Au2InGeTe4 (space group I-4) by r²SCAN+rVV10 → λ_dip (reflectance) 450 nm, reflectance at the dip minimum 35 %
Sc-Rh-Ir compound Sc3Rh2Ir (space group P-3m1) by DFT (r2SCAN) → λ_dip (reflectance) 420 nm, reflectance at the dip minimum 28 %
Nb4InC2P (space group P-6m2) by DFT (r2SCAN) → λ_dip (reflectance) 660 nm, reflectance at the dip minimum 47 %
Ca-La-Ni compound Ca2LaNi (space group Amm2) by DFT (r2SCAN) → λ_dip (reflectance) 390 nm, reflectance at the dip minimum 44 %
ZrNb3Sn2C2 (zirconium niobium tin carbide) (space group P3m1) by DFT (r2SCAN) → λ_dip (reflectance) 530 nm, reflectance at the dip minimum 44 %
Ti5CN4 (space group R-3m) by DFT (r2SCAN) → λ_dip (reflectance) 510 nm, reflectance at the dip minimum 24 %
Sc3RhO (scandium rhodium oxide) (space group Cmcm) by DFT (r2SCAN) → λ_dip (reflectance) 480 nm, reflectance at the dip minimum 34 %
BaAu3Al4 (space group P4/mmm) by DFT (r2SCAN) → λ_dip (reflectance) 480 nm, reflectance at the dip minimum 38 %
Hf-Pt-Ag compound HfPtAg (space group P4/nmm) by DFT (r2SCAN) → λ_dip (reflectance) 670 nm, reflectance at the dip minimum 40 %
La2Pd4ZnAl3 (space group P-4m2) by DFT (r2SCAN) → λ_dip (reflectance) 410 nm, reflectance at the dip minimum 34 %
Sc-Mg-Zr-Cu compound ScMgZrCu (space group P4mm) by DFT (r2SCAN) → λ_dip (reflectance) 500 nm, reflectance at the dip minimum 57 %
Ca3RhGa3Ge2 (space group P-62m) by DFT (r2SCAN) → λ_dip (reflectance) 390 nm, reflectance at the dip minimum 44 %
Ti-Pd-Al compound TiPd6Al5 (space group Immm) by DFT (r2SCAN) → λ_dip (reflectance) 400 nm, reflectance at the dip minimum 30 %
Mg-Pd-Sn compound Mg3Pd3Sn (space group Cmmm) by DFT (r2SCAN) → λ_dip (reflectance) 440 nm, reflectance at the dip minimum 37 %
Ba-Ag-Ga-Sn compound Ba2Ag4GaSn3 (space group P-4m2) by DFT (r2SCAN) → λ_dip (reflectance) 490 nm, reflectance at the dip minimum 36 %
NiCo2Se6 (nickel cobalt selenide) (space group C2/m) by r²SCAN+rVV10 → λ_dip (reflectance) 620 nm, reflectance at the dip minimum 48 %
Sr-La-Zn compound Sr2LaZn2 (space group P4/mbm) by DFT (r2SCAN) → λ_dip (reflectance) 690 nm, reflectance at the dip minimum 57 %
In3AsS2 (space group Immm) by DFT (r2SCAN) → λ_dip (reflectance) 590 nm, reflectance at the dip minimum 21 %
Nb6InSi (space group Pm-3) by DFT (r2SCAN) → λ_dip (reflectance) 480 nm, reflectance at the dip minimum 52 %
LiV2O4 (lithium vanadium oxide) (space group R-3m) by r²SCAN+U → λ_dip (reflectance) 620 nm, reflectance at the dip minimum 4 %
KNi(CO3)2 (space group R-3) by r²SCAN+U → λ_dip (reflectance) 400 nm, reflectance at the dip minimum 3 %
Ti-Pd compound Ti3Pd4 (space group R-3) by DFT (r2SCAN) → λ_dip (reflectance) 430 nm, reflectance at the dip minimum 45 %
SrMg2Rh2B (strontium magnesium rhodium boride) (space group P4/mmm) by DFT (r2SCAN) → λ_dip (reflectance) 580 nm, reflectance at the dip minimum 37 %
Ca-Mg-Ga compound CaMgGa (space group Pnma) by DFT (r2SCAN) → λ_dip (reflectance) 480 nm, reflectance at the dip minimum 56 %
Hf-Fe-Co compound Hf4FeCo3 (space group I4/mmm) by DFT (r2SCAN) → λ_dip (reflectance) 740 nm, reflectance at the dip minimum 41 %
Mg-Zr-Cu compound Mg3ZrCu4 (space group R-3m) by DFT (r2SCAN) → λ_dip (reflectance) 390 nm, reflectance at the dip minimum 48 %
Y-Sc-Mg compound Y3Sc2Mg (space group P4/mmm) by DFT (r2SCAN) → λ_dip (reflectance) 630 nm, reflectance at the dip minimum 46 %
Ba-Ag-Au compound Ba2AgAu (space group Amm2) by DFT (r2SCAN) → λ_dip (reflectance) 540 nm, reflectance at the dip minimum 42 %
Ti-Rh compound Ti4Rh3 (space group R-3) by DFT (r2SCAN) → λ_dip (reflectance) 440 nm, reflectance at the dip minimum 43 %
La3BiN (lanthanum bismuth nitride) (space group Pm-3m) by r²SCAN+rVV10 → λ_dip (reflectance) 520 nm, reflectance at the dip minimum 13 %
Cr6GaSi (chromium gallium silicide) (space group Pm-3) by DFT (r2SCAN) → λ_dip (reflectance) 490 nm, reflectance at the dip minimum 53 %
Th2Ru6C5 (thorium ruthenium carbide) (space group P4/mbm) by DFT (r2SCAN) → λ_dip (reflectance) 400 nm, reflectance at the dip minimum 47 %